Simulation summary

r²SCAN+D3(BJ) predicts that Bi₂SeTe₂ (Cm) has a lattice constant a of 15.53 Å, a lattice constant b of 4.230 Å, a lattice constant c of 9.975 Å, a density of 7.647 g/cm³, a mean distance to the nearest neighbour of 2.888 Å and a β of the conventional cell of 94.49 °. Experimentally, Bi2SeTe2 (kawazulite, R-3m) has a density of 8.08 g/cm³ (calculated from X-ray cell).
DFT-PBEsol predicts that wurtzite AlAs (P63mc) (-3.6% uniaxial strain along [11-20]) has a lattice constant a of 4.009 Å, a lattice constant c of 6.625 Å, a density of 3.764 g/cm³, a mean distance to the nearest neighbour of 2.433 Å, a shortest distance from As to its first shell of neighbours of 2.433 Å and a longest distance from As to its first shell of neighbours of 2.462 Å. In the lab, unstrained AlAs (F-43m) shows a density of 3.73 g/cm³ (300 K).
DFT-PBEsol gives Sn₂GeSi (P4̄m2) a lattice constant a of 4.285 Å, a lattice constant c of 6.043 Å, a density of 5.062 g/cm³, a mean distance to the nearest neighbour of 2.614 Å, a shortest distance from Si to its first shell of neighbours of 2.606 Å and a longest distance from Si to its first shell of neighbours of 2.606 Å.
PBE+D3(BJ) gives WMoSe₄ (P6̄m2) (uniaxial strain ∥ [0001]: -0.75%) a lattice constant a of 3.281 Å, a lattice constant c of 12.66 Å, a density of 8.379 g/cm³, a mean distance to the nearest neighbour of 2.531 Å, a shortest distance from Mo to its first shell of neighbours of 2.527 Å and a longest distance from Mo to its first shell of neighbours of 2.527 Å.
rev-vdW-DF2 predicts that SnGeSe₂ (Pmc2₁) has a lattice constant a of 4.030 Å, a lattice constant b of 4.447 Å, a lattice constant c of 11.30 Å, a density of 5.728 g/cm³, a mean distance to the nearest neighbour of 2.637 Å and a shortest distance from Sn to its first shell of neighbours of 2.803 Å.
DFT (r2SCAN) predicts that NbO₂ (C2/m) ((100) in-plane biaxial strain of -1.2%) has a lattice constant a of 13.29 Å, a lattice constant b of 3.820 Å, a lattice constant c of 6.755 Å, a density of 5.171 g/cm³, a mean distance to the nearest neighbour of 1.920 Å and a shortest distance from Nb to its first shell of neighbours of 1.777 Å. Experimentally, unstrained NbO2 (I41/a) has a density of 5980 kg/m³.
DFT-PBEsol gives Cd2ZnTe3 (I-4m2) (-3% uniaxial strain along [001]) a lattice constant a of 4.535 Å, a lattice constant c of 18.57 Å, a density of 5.851 g/cm³, a mean distance to the nearest neighbour of 2.723 Å, a shortest distance from Cd to its first shell of neighbours of 2.790 Å and a longest distance from Cd to its first shell of neighbours of 2.794 Å.
DFT-PBE predicts that PtPdSi₂ (Pmn2₁) ((001) in-plane biaxial strain of -2%) has a lattice constant a of 3.508 Å, a lattice constant b of 5.507 Å, a lattice constant c of 6.181 Å, a density of 9.946 g/cm³, a mean distance to the nearest neighbour of 2.433 Å and a shortest distance from Si to its first shell of neighbours of 2.424 Å.